First-principles data

BaBiS3 (space group No. 74)
functional: r²SCAN
lowest optical phonon at the zone centre (negative if imaginary): -48.45 cm⁻¹

Au2ZnSiTe4 (space group I-42m)
functional: r²SCAN
lowest optical phonon at the zone centre (negative if imaginary): 19.21 cm⁻¹

hexagonal Ni3N, (10-10) plane strained biaxially by -1.2%
functional: PBEsol
lowest optical phonon at the zone centre (negative if imaginary): 152.6 cm⁻¹

NbCdI4 (space group No. 12)
functional: HSE06+D3(BJ)
lowest optical phonon at the zone centre (negative if imaginary): 49.90 cm⁻¹

ZnIn2SnN4 (space group No. 82)
functional: r²SCAN
lowest optical phonon at the zone centre (negative if imaginary): 128.3 cm⁻¹
lattice thermal conductivity across the c axis at 300 K: 47.84 W/(m K)

Hf3ZrTi2Au3Cu3 (space group No. 35)
functional: PBEsol
lowest optical phonon at the zone centre (negative if imaginary): 51.91 cm⁻¹

InGaAlAs3 (space group No. 20)
functional: PET-OMAD-S+D3(BJ) (machine-learned potential)
lowest optical phonon at the zone centre (negative if imaginary): 45.89 cm⁻¹
mean lattice thermal conductivity at 300 K: 11.45 W/(m K)
mean lattice thermal conductivity at 300 K with a single isotope of each element: 11.48 W/(m K)

ScKTe2 (space group No. 164)
functional: r²SCAN
lowest optical phonon at the zone centre (negative if imaginary): 89.40 cm⁻¹
mean lattice thermal conductivity at 300 K: 3.432 W/(m K)
lattice thermal conductivity across the c axis at 300 K: 4.008 W/(m K)
lattice thermal conductivity along the c axis at 300 K: 2.280 W/(m K)
mean lattice thermal conductivity at 300 K with a single isotope of each element: 3.508 W/(m K)

PbB2Se4 (space group No. 97)
functional: r²SCAN
lowest optical phonon at the zone centre (negative if imaginary): 19.95 cm⁻¹
mean lattice thermal conductivity at 300 K: 2.392 W/(m K)
lattice thermal conductivity across the c axis at 300 K: 0.722 W/(m K)
lattice thermal conductivity along the c axis at 300 K: 5.730 W/(m K)
mean lattice thermal conductivity at 300 K with a single isotope of each element: 2.578 W/(m K)

HfMoS2Te2 (space group No. 187)
functional: r2SCAN+rVV10
lowest optical phonon at the zone centre (negative if imaginary): 22.11 cm⁻¹

Cs2Ag2SeTe (space group P-6m2), on the lattice of Rb2Ag2SeTe
functional: PBEsol
lowest optical phonon at the zone centre (negative if imaginary): 46.83 cm⁻¹

HfZrTiS6 (space group Cm), +2.4% uniaxial strain along [010]
functional: rVV10
lowest optical phonon at the zone centre (negative if imaginary): -85.34 cm⁻¹

Ca6ZrSe8 (space group No. 225), (001) plane strained biaxially by -2.25%
functional: HSE06
lowest optical phonon at the zone centre (negative if imaginary): 72.69 cm⁻¹

InAlSb2 (space group No. 115), (001) biaxial strain, ε_∥ = +1.6%, ε_⊥ = 0
functional: r²SCAN
lowest optical phonon at the zone centre (negative if imaginary): 41.58 cm⁻¹

Mg2PbSnTe4 (space group No. 10)
functional: PBEsol
lowest optical phonon at the zone centre (negative if imaginary): 33.64 cm⁻¹

D03 Fe3Ga (space group Fm-3m), at 2 GPa
functional: HISS
remark: doubtful: the result may have an error that comes from the set-up or the analysis
lowest optical phonon at the zone centre (negative if imaginary): -343.4 cm⁻¹

BaSrSn4As4 (space group No. 10), at the lattice parameters of BaSrGe4As4
functional: rVV10
lowest optical phonon at the zone centre (negative if imaginary): 63.73 cm⁻¹

PrMn2GeSi (space group No. 107)
functional: PBEsol
lowest optical phonon at the zone centre (negative if imaginary): 131.2 cm⁻¹

Sn2In2STe4 (space group No. 164)
functional: LDA
lowest optical phonon at the zone centre (negative if imaginary): -39.03 cm⁻¹

YAsTe (space group No. 129), under 1.5 GPa pressure
functional: r²SCAN
lowest optical phonon at the zone centre (negative if imaginary): -53.49 cm⁻¹

TiHfGaAl (space group No. 47), at the lattice parameters of TiNbGaAl
functional: PBEsol
lowest optical phonon at the zone centre (negative if imaginary): 159.4 cm⁻¹

Zr2PtS2Se4 (space group No. 156)
functional: r2SCAN+rVV10
lowest optical phonon at the zone centre (negative if imaginary): 23.80 cm⁻¹

Ca3Se2Te (space group P-3m1)
functional: PBEsol
lowest optical phonon at the zone centre (negative if imaginary): 82.74 cm⁻¹
mean electronic relative permittivity: 6.323
long-wavelength refractive index (mean over directions): 2.515
birefringence (extraordinary less ordinary index): -0.023

Hf2Ti2N3 (space group No. 44)
functional: MACE-MPA-0 (machine-learned potential)
lowest optical phonon at the zone centre (negative if imaginary): 116.5 cm⁻¹